DFT results

| compound | symmetry | system | theory | remark | result |
|---|---|---|---|---|---|
| YAu2Al4Si | P4/nmm | In substituting for Au (5-fold site), 1 in 8 | r2SCAN+D3(BJ)-ATM+SOC | - | density of states within about 0.4 eV of the Fermi level 0.194 states/eV per atom |
| Ba2MgP2 (100) | Cmc21, No. 36 | 8.9 Å film | BEEF-vdW | doubtful: it includes the strain energy of another functional's geometry | surface energy 0.82 J/m2 |
| W6Ag | R-3 | (11-20) surface, 11.9 Å film | DFT (r2SCAN) | - | surface energy 4.11 J/m2 |
| In5AlAs6 | P31m, No. 157 | neutral In vacancy defect (Vac_In) (site 1 of 2), 36-atom cell, from the pure elements | BLYP | doubtful: it includes the strain energy of another functional's geometry | formation energy 2.32 eV |
| Cu3Sn | I4/mmm | Ni substituting for Cu (site 2 of 2), 1 in 24 | MACE-MPA-0 (machine-learned potential) | - | substitution energy -0.31 eV |
| Nb3Se | Pm-3n, No. 223 | - | mBEEF | - | volume 16.5 Å³/atom |
| Mn2Fe3 | C2/m, No. 12 | - | BEEF-vdW | - | density of states within about 0.4 eV of the Fermi level 1.443 states/eV per atom; spin polarisation near the Fermi level 8.13 %; largest spin moment on one atom 1.296 μB |
| BaGa3Al4 | P4/mmm, No. 123 | Ge at the Ga position (Ge_Ga) (8-fold site), 1 in 24 | DFT (r2SCAN) | - | density of states within about 0.4 eV of the Fermi level 0.207 states/eV per atom |
| Pt4Pd5Zn4 | - | (110)-oriented film, about 14 Å thick (on the ordered crystal's own axes) | hybrid DFT (HSE06) | - | work function 4.93 eV |
| Ca2MgO3 (11-20) | P-3m1, No. 164 | 9.7 Å film | DFT-PBEsol | - | ionization potential 3.92 eV |
| Ni5GaSe8 | I-4m2, No. 119 | P at the Se position (P_Se) (next to 1 Ga and 3 Ni), 1 in 16 | hybrid DFT (HSE06) | - | density of states within about 0.4 eV of the Fermi level 0.454 states/eV per atom |
| ZrNb2Mo (110) | P4/mmm, No. 123 | 9.1 Å film | DFT-PBEsol | - | work function 4.32 eV |